{"formula": "CaF2-type NiSi2", "case": "arsenic atom occupying a silicon lattice site (AsSi)", "xc": "r2SCAN", "remark": "not checked against measurements", "one third of the trace of the isotropic elastic dipole tensor, Tr(P)/3 (positive if the defect expands the lattice) [eV]": 5.9}
{"formula": "gaseous B(OH)3⁺", "case": "doublet, cation of: trihydroxyborane", "xc": "ωB97X-D3(BJ)", "ZPE correction [eV]": 1.234, "harmonic wavenumber of the lowest-frequency vibration [1/cm]": 212, "highest normal-mode frequency (harmonic) [1/cm]": 3830}
{"formula": "gas-phase ligand exchange Cu(P(CH3)3)(acac) + AlH3 → CuH(P(CH3)3) + AlH2(acac)", "case": "acac: acetylacetonate", "xc": "PBE0-D3(BJ)//ωB97X-D3(BJ)", "remark": "not checked against measurements", "ΔrH(298 K) [kJ/mol]": -137.0}
{"formula": "hexagonal La2O3", "sg": "P-3m1", "case": "vacancy of O, in its lowest form at each charge", "xc": "r2SCAN", "remark": "the supercell may bias an open shell's anisotropy; not checked against measurements", "formation energy shift per percent of tensile biaxial (001) strain, q = +1, at EF = EV [meV/%]": -40, "strain derivative of the defect formation energy under uniaxial tension along [100], charge state +1, Fermi level at the VBM [meV/%]": -8}
{"formula": "amorphous Ga-Zn oxide (Ga:Zn = 1:5)", "case": "Zn atom (bonded to 4 O; 3.76 Å from the defect) at an O vacancy holding one H (charge +1; as H on metal; the missing O was bonded to 4 Zn; nearest metals Zn at 1.8 Å, Zn at 1.9 Å, Zn at 1.9 Å, Zn at 2.7 Å and Ga at 3.8 Å)", "xc": "r2SCAN", "remark": "such values missed their lab check; a learned potential made the glass; the sign means little, as η is near 1", "zinc-67 quadrupolar coupling C_Q [MHz]": -24.5, "quadrupolar asymmetry": 0.93}
{"formula": "gaseous Ga(OEt)", "case": "name: ethoxogallium", "xc": "ωB97M-V//ωB97X-D3(BJ)", "change in cation energy upon geometry optimization from the neutral structure [eV]": -0.30}
{"formula": "trivalent Si center back-bonded to two Si atoms and one O atom near the interface of Si(001)/SiO2/HfO2", "case": "0.5 Å into the Si from interface 4, the lower (001) face of Si against SiO2, total charge 0, reaction: Si-H + H′2 → Si-H′ + HH′", "xc": "HSE06 + transition-state theory with a kT/h prefactor", "remark": "one path at one site in one model; this method missed its lab check", "log10 of the reverse-reaction rate per second with zero-point vibrational energy correction, 125 °C": -15.6, "log10 of the reverse-reaction rate per second with zero-point vibrational energy correction, 400 °C": -3.7}
{"formula": "gas-phase dissociative ionization e⁻ + SiHMe → SiH + CH3⁺ + 2 e⁻", "xc": "B2GP-PLYP-D3(BJ)//ωB97X-D3(BJ)", "remark": "not checked against measurements", "reaction threshold energy from thermochemistry at 0 K [eV]": 12.81}
{"formula": "OH-covered amorphous InGaZnO4 (6.9 nm⁻²)", "case": "etch step *Ga + *OH + HF(g) + NH3(g) → *Ga-F + H2O(g) + NH3(g) (HF turning OH into H2O, with NH3 as the proton's relay, with its F going to Ga), 1.16 nm² cell", "xc": "RPBE//r²SCAN+rVV10", "remark": "not checked against measurements; one patch of a glass that a learned potential made; the product is barely a minimum; the surface is metastable, as it has a lower form", "ΔE from separated reactants to adsorbed products, prior to desorption [eV]": -0.59, "energy to desorb both gaseous products [eV]": 0.06}
{"formula": "2H-WS2", "sg": "P63/mmc", "case": "interstitial As", "xc": "HSE06", "remark": "a lower state may be missing; this method missed its lab check", "trap level Et − Ev (−/+) [eV]": 0.44, "trap depth Ec − Et (−/+) [eV]": 1.15}
{"formula": "SiF3N(CH3)2 adsorbed on the Ni/Si termination of NiSi(111)", "xc": "detailed balance with unit sticking on optB88-vdW//rev-vdW-DF2", "remark": "the same calculation in rev-vdW-DF2 missed its lab check on binding energies", "log10 k_des (s⁻¹) at 200 °C": 11.1, "log10 k_des (s⁻¹) at 300 °C": 12.3, "log10 k_des (s⁻¹) at 400 °C": 13.1}
{"formula": "Hf0.75Zr0.25O2:La (12.5 cat%) in the monoclinic P21/c phase with compensating V_O on 3.12% of sites", "case": "stress-free, one quasi-random Hf21Zr7La4O62 cell", "xc": "r²SCAN+rVV10", "Bader charge of La (average) [e]": 2.15, "Bader charge of Hf (average) [e]": 2.71, "Bader charge of Zr (average) [e]": 2.67, "Bader charge of O (average) [e]": -1.36}
{"formula": "atomic Cl adsorbed on bare RuO2(110)", "case": "coverage 0.85 per nm²", "xc": "rev-vdW-DF2", "shortest Cl-Ru bond length between adsorbate and surface [angstrom]": 2.29}
{"formula": "the gas-phase dissociative ionization e⁻ + BClBr2 → BBr2⁺ + Cl + 2 e⁻", "xc": "B2GP-PLYP-D3(BJ)//ωB97X-D3(BJ)", "remark": "not checked against measurements", "reaction threshold energy from thermochemistry at 0 K [eV]": 12.03}
{"formula": "gaseous BF3⁺", "case": "doublet, cation of: boron trifluoride", "xc": "ωB97X-D3(BJ)", "harmonic normal-mode frequency no. 1 of 6 counted from the lowest [1/cm]": 374, "harmonic normal-mode frequency no. 2 of 6 counted from the lowest [1/cm]": 404, "harmonic normal-mode frequency no. 3 of 6 counted from the lowest [1/cm]": 525, "harmonic normal-mode frequency no. 4 of 6 counted from the lowest [1/cm]": 673, "harmonic normal-mode frequency no. 5 of 6 counted from the lowest [1/cm]": 863, "harmonic normal-mode frequency no. 6 of 6 counted from the lowest [1/cm]": 1719}
{"formula": "gas-phase dissociative electron attachment e⁻ + SiCl2(NEt2) → SiCl(NEt2)⁻ + Cl", "xc": "B2GP-PLYP-D3(BJ)//ωB97X-D3(BJ)", "remark": "not checked against measurements", "reaction threshold energy from thermochemistry at 0 K [eV]": 2.52}
{"formula": "β-ZrF4(-111)", "case": "top Zr atom (originally bonded to 6 F) carrying 3 Cl (the surface has 3 F fewer), 1.80 nm² cell", "xc": "r²SCAN+rVV10", "remark": "a state may be metastable", "Bader net atomic charge (NAC) of Zr [e]": 2.66, "Σq_Bader over the ligands [e]": -1.82, "Δz(Zr), outward positive [angstrom]": 0.22, "d_min(Zr–surface) [angstrom]": 2.07, "number of unbroken bonds between the Zr atom and the surface": 3}
{"formula": "amorphous phase of In-Ga-Zn-O with 1:1:4 cation stoichiometry", "case": "O atom (bonded to 1 In, 1 Ga and 2 Zn; 2.85 Å from the defect) (the lower in shift of 2 such) at an O vacancy (charge 0; the missing O was bonded to 1 Ga and 2 Zn; nearest metals Ga at 1.5 Å, Zn at 1.7 Å, Zn at 1.7 Å, Zn at 3.4 Å and Zn at 3.4 Å)", "xc": "r2SCAN", "remark": "not checked against measurements; a learned potential made the glass; with the core hole its sign may differ", "initial-state contribution to the O 1s binding energy shift from the average over O atoms in the defect-free film [eV]": 0.29, "ΔEB(O 1s, initial state) with respect to the same site in the defect-free cell [eV]": -0.19}
{"formula": "ligand substitution in aqueous medium ([Zr(OH)4(H2O)2] + H⁺ + NO3⁻ ⇄ [Zr(NO3)(OH)3(H2O)2] + H2O)", "case": "ligand, in any protonation state: nitrate", "xc": "PBE0-D3(BJ)/SMD//B3LYP-D4 with 12 explicit outer waters", "remark": "not checked against measurements, and ωB97M-V/SMD's mean absolute error on binding constants is 1.8 log units", "log K at 25 °C": 0.9}
{"formula": "free pair of neutral boron and sodium atoms", "case": "lowest electronic state found, head-on collision, by centre-of-mass energy", "xc": "scalar-relativistic r²SCAN", "remark": "not checked against measurements", "minimum approach distance at an energy of 1 eV [angstrom]": 1.705, "minimum approach distance at an energy of 3 eV [angstrom]": 1.494, "minimum approach distance at an energy of 10 eV [angstrom]": 1.151, "minimum approach distance at an energy of 30 eV [angstrom]": 0.849, "minimum approach distance at an energy of 100 eV [angstrom]": 0.603, "minimum approach distance at an energy of 300 eV [angstrom]": 0.416}
{"formula": "AlN (wurtzite), Si content 12.5% of cation sites, compensating cation vacancies 4.17% of cation sites", "case": "stress-free, one quasi-random Al40Si6N48 cell", "xc": "LDA", "remark": "the same calculation in r2SCAN+rVV10 missed its lab check", "high-frequency dielectric constant perpendicular to the c axis": 4.47, "out-of-plane optical dielectric constant (parallel to c)": 4.68}
{"formula": "amorphous In-Ga-Zn oxide (In:Ga:Zn = 1:2:1)", "case": "In atom (bonded to 5 O at 2.06 to 2.25 Å), defect-free, quenched sample 3", "xc": "r²SCAN with semicore states", "remark": "such values missed their lab check, which had only other elements; a learned potential made the glass", "¹¹⁵In NQCC (C_Q) [MHz]": -316}
{"formula": "amorphous indium zinc oxide with an atomic In:Zn ratio of 1:1", "case": "H atom (of a hydroxyl; nearest O at 1.008 and 1.60 Å; its O has Zn at 2.04 Å (which has 4 O), In at 2.21 Å (6 O), In at 2.25 Å (6 O)) at interstitial H (charge +1; as a hydroxyl; nearest metals In at 2.3 Å, Zn at 2.5 Å, In at 2.6 Å, In at 2.6 Å and In at 2.9 Å)", "xc": "HSE06 on r²SCAN geometries", "remark": "such values missed their lab check, which had only other elements; a learned potential made the glass", "quadrupolar coupling C_Q(²H) [MHz]": 0.177, "quadrupolar asymmetry": 0.14}
{"formula": "SiO adsorbed on Si-terminated hexagonal MoSi2(10-11)", "xc": "RPBE//rev-vdW-DF2", "remark": "the same calculation in rev-vdW-DF2 missed its lab check", "E_ads (negative if bound) [eV]": -2.00, "formation energy relative to H2O(g), SiH4(g) and H2(g) [eV]": -0.65}
{"formula": "c-Si", "case": "iridium substitutional (IrSi), charge +1, no free-carrier scattering, 1e20 defects/cm³", "xc": "PBEsol (partly with r²SCAN force constants) + T-matrix and Boltzmann transport", "remark": "the same calculation in r2SCAN missed its lab check on dopants that give free carriers; from a small supercell, whose images affect the defect strongly", "κL (300 K, boundary MFP 20 nm) [W m⁻¹ K⁻¹]": 11.5, "κL (300 K, boundary MFP 100 nm) [W m⁻¹ K⁻¹]": 20.6, "κL (300 K, boundary MFP 1000 nm) [W m⁻¹ K⁻¹]": 29.1}
{"formula": "4H-SiC", "case": "complex of a carbon-on-silicon antisite and a magnesium atom occupying a silicon lattice site (CSi–MgSi), 4H polytype, charge 0, C1 but nearly Cs symmetry, local vibrational mode: the highest of 4, mainly a stretch of C-C", "xc": "RPBE at r²SCAN's lattice", "remark": "the ground state's spin is unsure", "wave number within the harmonic approximation [1/cm]": 1216}
{"formula": "amorphous HfO2 on amorphous InGa3Zn2O8", "case": "Hf atom (bonded to 8 O at 2.04 to 2.57 Å; 3.4 Å into the amorphous HfO2 from the interface) in a stack", "xc": "PBEsol ΔSCF on HSE06 geometries", "remark": "atoms' shifts narrowly missed their lab check; one small model of the interface; the frozen core made Hf's shifts 21% too large in test molecules", "Hf 4f binding energy shift relative to the average inside the amorphous HfO2 [eV]": 0.11, "initial-state component of the hafnium 4f chemical shift from the mean peak position inside the amorphous HfO2 [eV]": 0.16, "electronic relaxation contribution to the Hf 4f BE shift from the average over interior hafnium atoms of the amorphous HfO2 [eV]": -0.05}
{"formula": "amorphous phase of In-Ga-Zn-O with 4:1:1 cation stoichiometry", "case": "O atom (bonded to 3 In at 2.03 to 2.12 Å), defect-free, quenched sample 4", "xc": "LAK on r²SCAN geometries", "remark": "such values missed their lab check; a learned potential made the glass", "C_Q (e²qQ/h) of ¹⁷O [MHz]": 3.84}
{"formula": "gaseous RuH(cyclo[NSiH2NHSiH2])(dmbd)(CO)2", "case": "dmbd: 2,3-dimethylbutadiene", "xc": "ωB97X-D3(BJ)", "permanent dipole moment [D]": 5.00}
{"formula": "the gas-phase ion-pair formation e⁻ + nPrSH → C2H5⁺ + CH2SH⁻ + e⁻", "case": "parent molecule: 1-propanethiol", "xc": "CCSD(T)//ωB97X-D3(BJ)", "remark": "not checked against measurements", "reaction threshold energy from thermochemistry at 0 K [eV]": 11.04}
{"formula": "gas-phase reaction [Zn(NMe2)2]2 → 2 Zn(NMe2)2", "xc": "r²SCAN-D4//PBE0-D3(BJ)", "remark": "not checked against measurements", "Δ_dissH(298 K) [kJ/mol]": 152.1}
{"formula": "H3O⁺-promoted hydrolysis of the Ge–O bond of the SiGe oxide model cluster Ge(OH)3-OSiH3 in water", "case": "3 further explicit waters, etchant at 1 mol/L, associative path", "xc": "LC-ωPBE-D3(BJ)/SMD//B3LYP-D4", "remark": "this method missed its lab check; the change with temperature is unreliable; probably too high, as the hydronium must stay beside the bond", "log10 of the pseudo-first-order Eyring rate constant per bond in s⁻¹ at 80 °C and 1 mol/L etchant": 1.5, "log10 of the pseudo-first-order Eyring rate constant per bond in s⁻¹ at 160 °C and 1 mol/L etchant": 1.7}